First-principles data

Crystal, Symmetry, Case, Theory, Remark, Result
Ba2LaBiO6, C2/m, "Mn on Bi's site, in the growth that favours it most", r2SCAN with HSE06 band edges, -, formation energy E_f of the defect with charge -4 for a Fermi level at the top of the valence band 12.38 eV
Sr7Hf(BO3)6, R-3, Al on Hf's site, r2SCAN with HSE06 band edges, further charges may be stable, ZPL (e⁻ capture at q = 0) 4.44 eV; relaxation energy for electron capture in charge state 0 1.37 eV; mean phonon energy Eph for capture of an electron by the 0 charge state 79 meV; lower bound to the Huang-Rhys S factor for electron capture at a centre in charge state 0 17.3; classical energy barrier to non-radiative electron capture by the defect in charge state 0 1.73 eV; emission peak energy for radiative electron capture in charge state 0 3.07 eV
monoclinic S3 Sb2, No. 12, "V_S, 4i site at (0.43, 0, 0.15)", hybrid DFT (HSE06), further charges may be stable, (2+/2-) thermodynamic transition level above the valence band edge 1.29 eV; (2+/2-) thermodynamic transition level below the conduction band edge 0.47 eV
orthorhombic Al4 C1 O4, No. 36, "V_O, Wyck. 4a, frac. coords. 0 0.2 0.84", r2SCAN with HSE06 band edges, -, ZPL (e⁻ capture at q = +1) 2.92 eV; relaxation energy for electron capture in charge state +1 1.20 eV; mean phonon energy Eph for capture of an electron by the +1 charge state 59 meV; lower bound to the Huang-Rhys S factor for electron capture at a centre in charge state +1 20.3; classical energy barrier to non-radiative electron capture by the defect in charge state +1 0.62 eV; emission peak energy for radiative electron capture in charge state +1 1.72 eV
CuHg2InS4, Pmn21, "Hg on In's site, in the growth that favours it most", r2SCAN with HSE06 band edges, -, E_form (EF at midgap) 0.57 eV
monoclinic Cd1 S3 Zn2, No. 9, S_Cd, hybrid DFT (HSE06), -, (2+/+) thermodynamic transition level above the valence band edge 0.00 eV; (2+/+) thermodynamic transition level below the conduction band edge 2.81 eV; (+/0) thermodynamic transition level above the valence band edge 0.72 eV; (+/0) thermodynamic transition level below the conduction band edge 2.10 eV; (0/-) thermodynamic transition level above the valence band edge 1.95 eV; (0/-) thermodynamic transition level below the conduction band edge 0.87 eV
orthorhombic Cu2 Ge1 S2 Se2 Zn1(010) slab, No. 42, "ZnGeS2-terminated, with Cu2Se2 beneath, from the bulk band edges", DFT (r2SCAN), -, E_vac − E_CBM 4.99 eV
4H-SiC, -, C_Si-F_C complex, DFT (r2SCAN), -, E_bind for (C_Si-F_C)^••• formed from C_Si^× + F_C^••• (energy cost of separating the pair) 1.86 eV; E_bind for (C_Si-F_C)^•• formed from C_Si^× + F_C^•• (energy cost of separating the pair) 2.12 eV; E_bind for (C_Si-F_C)^• formed from C_Si^× + F_C^• (energy cost of separating the pair) 1.48 eV; E_bind for (C_Si-F_C)^× formed from C_Si^× + F_C^× (energy cost of separating the pair) 2.27 eV; E_bind for (C_Si-F_C)′ formed from C_Si^× + F_C′ (energy cost of separating the pair) 2.36 eV